Computed values

gas-phase reaction SeH2 + NH3 → SeH(NH2) + H2 by r2SCAN-D4//PBE0-D3(BJ) (remark: not checked against measurements) => heat of reaction at 298 K (ΔH, negative if exothermic) 104.2 kJ mol⁻¹
gas-phase reaction AlH2Cp → AlH + CpH by PBE0-D3(BJ) (remark: the same calculation in ωB97M-V missed its lab check) => ΔH_rxn at 298 K 211.4 kJ mol⁻¹, ΔS_reaction (T = 298 K, P = 1 bar) 132 J/(mol K)
gas-phase ligand exchange Cu(acac)2 + AlCl3 → Cu(acac)Cl + Al(acac)Cl2, acac: acetylacetonate by PW6B95-D3(BJ)//ωB97X-D3(BJ) (remark: not checked against measurements) => heat of reaction ΔH at 298 K -121.9 kJ mol⁻¹
gas-phase reaction CH3CH2CH2CH3 → 2 C2H5 by optB88-vdW//PBE0-D3(BJ) => ΔH_rxn at 298 K 347.7 kJ mol⁻¹
the gas-phase reaction Al(CH3)2F → Al(CH2)F + CH4 by rev-vdW-DF2//PBE0-D3(BJ) (remark: not checked against measurements) => ΔH_rxn at 298 K 273.7 kJ mol⁻¹
gas-phase reaction CoCl2(tmeda) + H2O → CoCl(OH)(tmeda) + HCl, tmeda: tetramethylethylenediamine by PBE0-D3(BJ) (remark: not checked against measurements) => heat of reaction at 298 K (ΔH, negative if exothermic) 104.2 kJ mol⁻¹, entropy of reaction, ΔS_rxn (T = 298 K, P = 1 bar) 5 J/(mol K)
gas-phase abstraction Si(CH3)3(N(CH3)2) + H → Si(CH3)3(N(CH2)(CH3)) + H2 by r2SCAN-D4//ωB97X-D3(BJ) => heat of reaction ΔH at 298 K -68.2 kJ mol⁻¹
gas-phase reaction Zr(NEt2)4 → ZrH(NEt2)3 + EtN=CHMe by ωB97M-V//PBE0-D3(BJ) (remark: not checked against measurements) => heat of reaction at 298 K (ΔH, negative if exothermic) 160.9 kJ mol⁻¹, ΔG_rxn at 298 K and 1 bar 104 kJ mol⁻¹, ΔG_rxn at 500 K and 1 bar 61 kJ mol⁻¹, ΔG_rxn at 700 K and 1 bar 19 kJ mol⁻¹
gas-phase reaction Ir(hfac)(CO)2 → Ir(CF3)(CO)2 + CF3C(O)CHCO, hfac: hexafluoroacetylacetonate by ωB97M(2)//PBE0-D3(BJ) (remark: not checked against measurements) => ΔH_rxn at 298 K 292.6 kJ mol⁻¹
gas-phase reaction CH3CH(CH3)NHCCH → CH3CHCH2 + CHCNH2 by RPBE//PBE0-D3(BJ) (remark: not checked against measurements) => ΔH_rxn at 298 K 45.5 kJ mol⁻¹
the gas-phase ligand exchange Mo(CH2CHCH2)Cp(CO)2 + AlH3 → MoH(CH2CHCH2)(CO)2 + AlH2Cp by ωB97M-V//ωB97X-D3(BJ) (remark: not checked against measurements) => heat of reaction ΔH at 298 K 204.8 kJ mol⁻¹, molar Gibbs energy change on reaction at 100 °C and a pressure of 1 bar 182.2 kJ mol⁻¹, molar Gibbs energy change on reaction at 200 °C and a pressure of 1 bar 175.8 kJ mol⁻¹, molar Gibbs energy change on reaction at 300 °C and a pressure of 1 bar 169.4 kJ mol⁻¹, molar Gibbs energy change on reaction at 400 °C and a pressure of 1 bar 162.9 kJ mol⁻¹
gas-phase reaction Zn(C2H5)(hfac) → Zn(hfac) + C2H5, hfac: hexafluoroacetylacetonate by r2SCAN-D4//PBE0-D3(BJ) (remark: not checked against measurements) => ΔH_rxn at 298 K 261.8 kJ mol⁻¹
gas-phase reaction Ge(dmamp)2 + H2O → Ge(OH)(dmamp) + Hdmamp, dmamp: 1-dimethylamino-2-methyl-2-propoxo by ωB97M-V//PBE0-D3(BJ) (remark: not checked against measurements) => heat of reaction at 298 K (ΔH, negative if exothermic) 20.1 kJ mol⁻¹, ΔG_rxn at 298 K and 1 bar 4 kJ mol⁻¹, ΔG_rxn at 500 K and 1 bar -8 kJ mol⁻¹, ΔG_rxn at 700 K and 1 bar -20 kJ mol⁻¹
gas-phase reaction SiMe3(OEt) + HF → SiMe2F(OEt) + CH4 by r2SCAN-D4//PBE0-D3(BJ) => heat of reaction at 298 K (ΔH, negative if exothermic) -165.4 kJ mol⁻¹
gas-phase reaction Al(CH3O)(CH3)2 → Al(CH3O)(CH3) + CH3 by ωB97M(2)//PBE0-D3(BJ) (remark: not checked against measurements) => ΔH_rxn at 298 K 350.9 kJ mol⁻¹
the gas-phase abstraction ZnCl2 + CH3 → ZnCl + CH3Cl by PBE0-D3(BJ)//ωB97X-D3(BJ) => heat of reaction ΔH at 298 K 67.9 kJ mol⁻¹
the gas-phase reaction AlH2(CH2CHCH2) → AlH2 + CH2CHCH2 by r2SCAN+rVV10//PBE0-D3(BJ) (remark: not checked against measurements) => ΔH_rxn at 298 K 276.4 kJ mol⁻¹
gas-phase reaction Al(acac)Cl2 → AlCl2 + acac, acac: acetylacetonate by PBE0-D3(BJ) (remark: not checked against measurements) => ΔH_rxn at 298 K 569.3 kJ mol⁻¹, ΔS_reaction (T = 298 K, P = 1 bar) 216 J/(mol K)
gas-phase reaction TaHF4 → TaF3 + HF by r2SCAN-D4//PBE0-D3(BJ) (remark: not checked against measurements) => heat of reaction at 298 K (ΔH, negative if exothermic) 311.8 kJ mol⁻¹
gas-phase reaction CH2NH → CH2N + H by RPBE//PBE0-D3(BJ) => ΔH_rxn at 298 K 342.8 kJ mol⁻¹
gas-phase protolysis Ru(EtCp)2 + HCl → Ru(EtCp)Cl + EtCpH, EtCpH: 1-ethylcyclopentadiene by PBE0-D3(BJ)//ωB97X-D3(BJ) (remark: the same calculation in ωB97M-V missed its lab check on transition metals' reaction enthalpies) => heat of reaction ΔH at 298 K 189.5 kJ mol⁻¹
gas-phase reaction SiH3OH → SiHOH + H2 by r2SCAN-D4//PBE0-D3(BJ) (remark: not checked against measurements) => ΔH_rxn at 298 K 198.1 kJ mol⁻¹
gas-phase reaction Co(iPr-dad)2 → Co(CH3CH(CH3)NCHCHNCHCH3)(iPr-dad) + CH3, iPr-dad: 1,4-diisopropyl-1,4-diazabutadiene by optB88-vdW//PBE0-D3(BJ) (remark: not checked against measurements) => ΔH_rxn at 298 K 216.7 kJ mol⁻¹
gas-phase reaction SiCl3(OtBu) → SiCl3(OH) + Me2C=CH2 by CCSD(T)//PBE0-D3(BJ) (remark: not checked against measurements) => heat of reaction at 298 K (ΔH, negative if exothermic) 64.3 kJ mol⁻¹
gas-phase abstraction reaction of MoOCl4 with SiH3 to give MoOCl3 and SiH3Cl by PBE0-D3(BJ)//ωB97X-D3(BJ) (remark: the same calculation in ωB97M-V missed its lab check on transition metals' reaction enthalpies) => heat of reaction ΔH at 298 K -245.5 kJ mol⁻¹
the gas-phase abstraction IrH(CO)4 + H → Ir(CO)4 + H2 by ωB97M-V//ωB97X-D3(BJ) (remark: this method missed its lab check on transition metals' reaction enthalpies; strong spin-orbit coupling is left out) => heat of reaction ΔH at 298 K -118.5 kJ mol⁻¹, molar Gibbs energy change on reaction at 100 °C and a pressure of 1 bar -124.2 kJ mol⁻¹, molar Gibbs energy change on reaction at 200 °C and a pressure of 1 bar -125.7 kJ mol⁻¹, molar Gibbs energy change on reaction at 300 °C and a pressure of 1 bar -127.2 kJ mol⁻¹, molar Gibbs energy change on reaction at 400 °C and a pressure of 1 bar -128.5 kJ mol⁻¹
the gas-phase reaction SiCl3N(C(CH3)(NCH3))(CH3) → CH3NC(CH3)NCH2 + SiHCl3 by optB88-vdW//PBE0-D3(BJ) (remark: not checked against measurements) => ΔH_rxn at 298 K 196.5 kJ mol⁻¹
exchange reaction MoF6(g) + BCl3(g) → MoClF5(g) + BCl2F(g) by ωB97M-V//ωB97X-D3(BJ) (remark: not checked against measurements) => heat of reaction ΔH at 298 K -27.0 kJ mol⁻¹, molar Gibbs energy change on reaction at 100 °C and a pressure of 1 bar -35.5 kJ mol⁻¹, molar Gibbs energy change on reaction at 200 °C and a pressure of 1 bar -37.7 kJ mol⁻¹, molar Gibbs energy change on reaction at 300 °C and a pressure of 1 bar -39.9 kJ mol⁻¹, molar Gibbs energy change on reaction at 400 °C and a pressure of 1 bar -42.0 kJ mol⁻¹
the gas-phase reaction BH2(tBu) → BH3 + Me2C=CH2 by ωB97M-V//PBE0-D3(BJ) (remark: not checked against measurements) => heat of reaction at 298 K (ΔH, negative if exothermic) 114.0 kJ mol⁻¹, ΔG_rxn at 298 K and 1 bar 71 kJ mol⁻¹, ΔG_rxn at 500 K and 1 bar 42 kJ mol⁻¹, ΔG_rxn at 700 K and 1 bar 14 kJ mol⁻¹
exchange reaction VCl4(g) + Al(CH3)3(g) → V(CH3)Cl3(g) + Al(CH3)2Cl(g) by CCSD(T)//ωB97X-D3(BJ) (remark: not checked against measurements) => heat of reaction ΔH at 298 K -51.0 kJ mol⁻¹
the gas-phase oxidative addition RhCl3 + HCl → RhHCl4 by ωB97M-V//ωB97X-D3(BJ) (remark: this method missed its lab check on transition metals' reaction enthalpies; a ground state's spin is unsure; a species has a lower, rearranged form) => heat of reaction ΔH at 298 K 85.3 kJ mol⁻¹, molar Gibbs energy change on reaction at 100 °C and a pressure of 1 bar 134.4 kJ mol⁻¹, molar Gibbs energy change on reaction at 200 °C and a pressure of 1 bar 147.3 kJ mol⁻¹, molar Gibbs energy change on reaction at 300 °C and a pressure of 1 bar 160.1 kJ mol⁻¹, molar Gibbs energy change on reaction at 400 °C and a pressure of 1 bar 172.6 kJ mol⁻¹
gas-phase reaction GeH3(NHtBu) → GeH3(NH2) + Me2C=CH2 by PBE0-D3(BJ) (remark: not checked against measurements) => heat of reaction at 298 K (ΔH, negative if exothermic) 68.0 kJ mol⁻¹, entropy of reaction, ΔS_rxn (T = 298 K, P = 1 bar) 176 J/(mol K)